Calculated properties

crystal, functional, remark, result
B diffusion along the Σ13 (431)[-111] symmetric tilt grain boundary in bcc Mo, RPBE, the same calculation in r2SCAN missed its lab check, Em of interstitial B along [1̄11] 0.80 eV; Em of interstitial B along [25̄7] 2.47 eV
"B in fcc Ir: grain-boundary diffusion, Σ9 (221)[11̄0] symmetric tilt", RPBE, the same calculation in r2SCAN missed its lab check, Em of interstitial B along [11̄0] 0.28 eV; Em of interstitial B along [114̄] 3.06 eV